Computed values

Q: What does r2SCAN+rVV10 give for Ba2MgP2 (Ibam, No. 72) (at 600 K)?
A: The frequency below which heat is carried (50%) is 37 cm-1 and the frequency below which heat is carried (90%) is 167 cm-1.

Task: estimate the DFT (r2SCAN) result for PbGaO(BO3) (Pnma, No. 62) (at 300 K).
Answer: frequency below which heat is carried (50%) 42 cm-1 and frequency below which heat is carried (90%) 223 cm-1

Task: estimate the DFT (r2SCAN) result for BaNiC2 (Amm2, No. 38) (at 300 K).
Answer: frequency below which heat is carried (50%) 70 cm-1 and frequency below which heat is carried (90%) 179 cm-1

Task: estimate the DFT (r2SCAN) result for TlCuZrSe3 (Cmcm) (at 300 K).
Answer: frequency below which heat is carried (50%) 69 cm-1 and frequency below which heat is carried (90%) 148 cm-1

Task: estimate the DFT (r2SCAN) result for NiGaV3Se8 (R3m, No. 160) (at 600 K).
Answer: frequency below which heat is carried (50%) 34 cm-1 and frequency below which heat is carried (90%) 71 cm-1

Task: estimate the DFT (r2SCAN) result for Bi2W3O10(TeO3)2 (C2/c, No. 15) (at 600 K).
Answer: frequency below which heat is carried (50%) 48 cm-1 and frequency below which heat is carried (90%) 462 cm-1

Task: estimate the DFT (r2SCAN) result for double perovskite lanthanum magnesium titanate (at 300 K).
Answer: frequency below which heat is carried (50%) 55 cm-1 and frequency below which heat is carried (90%) 236 cm-1

Q: What does r2SCAN+rVV10 give for BiSiTe3 (P-31m) (at 600 K)?
A: The frequency below which heat is carried (50%) is 24 cm-1 and the frequency below which heat is carried (90%) is 59 cm-1.

Task: estimate the r2SCAN+rVV10 result for Nb3SBr7 (P3m1, No. 156) (at 600 K).
Answer: frequency below which heat is carried (50%) 35 cm-1 and frequency below which heat is carried (90%) 83 cm-1

Task: estimate the r2SCAN+rVV10 result for lanthanum(III) selenide (La2Se3) (Pnma, No. 62) (at 300 K).
Answer: frequency below which heat is carried (50%) 53 cm-1 and frequency below which heat is carried (90%) 118 cm-1

Q: What does r2SCAN+U give for MnVO3 (P-1, No. 2) (at 600 K)?
A: The frequency below which heat is carried (50%) is 82 cm-1 and the frequency below which heat is carried (90%) is 266 cm-1.

Q: What does r2SCAN+U give for Mg2MnAsO6 (P1) (at 600 K)?
A: The frequency below which heat is carried (50%) is 103 cm-1 and the frequency below which heat is carried (90%) is 244 cm-1.

Q: What does r2SCAN+U give for trirutile Ta2VO6 (at 600 K)?
A: The frequency below which heat is carried (50%) is 82 cm-1 and the frequency below which heat is carried (90%) is 284 cm-1.

Q: What does DFT (r2SCAN) give for CuAlCr4Se8 (F-43m) (at 300 K)?
A: The frequency below which heat is carried (50%) is 44 cm-1 and the frequency below which heat is carried (90%) is 88 cm-1.

Q: What does DFT (r2SCAN) give for Zn2GeSiAs4 (I-4, No. 82) (at 600 K)?
A: The frequency below which heat is carried (50%) is 47 cm-1 and the frequency below which heat is carried (90%) is 105 cm-1.

Q: What does DFT (r2SCAN) give for zinc metaborate (ZnB2O4) (C2/c, No. 15) (at 600 K)?
A: The frequency below which heat is carried (50%) is 204 cm-1 and the frequency below which heat is carried (90%) is 681 cm-1.

Q: What does DFT (r2SCAN) give for RaAl4S7 (Pmn21) (at 300 K)?
A: The frequency below which heat is carried (50%) is 75 cm-1 and the frequency below which heat is carried (90%) is 311 cm-1.

Q: What does r2SCAN+U give for goethite (iron oxyhydroxide) (at 300 K)?
A: The frequency below which heat is carried (50%) is 81 cm-1 and the frequency below which heat is carried (90%) is 226 cm-1.

Q: What does r2SCAN+rVV10 give for Ac2GeCl2 (P-3m1, No. 164) (at 600 K)?
A: The frequency below which heat is carried (50%) is 35 cm-1 and the frequency below which heat is carried (90%) is 93 cm-1.

Q: What does DFT (r2SCAN) give for AgZn2GaS4 (I-42m, No. 121) (at 300 K)?
A: The frequency below which heat is carried (50%) is 34 cm-1 and the frequency below which heat is carried (90%) is 114 cm-1.

Q: What does r2SCAN+U give for CaNiPt3O8 (R-3m, No. 166) (at 300 K)?
A: The frequency below which heat is carried (50%) is 69 cm-1 and the frequency below which heat is carried (90%) is 146 cm-1.

Q: What does DFT (r2SCAN) give for HoAsS (Pnma, No. 62) (at 300 K)?
A: The frequency below which heat is carried (50%) is 86 cm-1 and the frequency below which heat is carried (90%) is 158 cm-1.

Task: estimate the DFT (r2SCAN) result for barium aluminosilicate (BaAl2Si2O8) (P21/c, No. 14) (at 300 K).
Answer: frequency below which heat is carried (50%) 48 cm-1 and frequency below which heat is carried (90%) 271 cm-1

Task: estimate the r2SCAN+rVV10 result for SrAl2Te4 (P4/nbm, No. 125) (at 600 K).
Answer: frequency below which heat is carried (50%) 35 cm-1 and frequency below which heat is carried (90%) 298 cm-1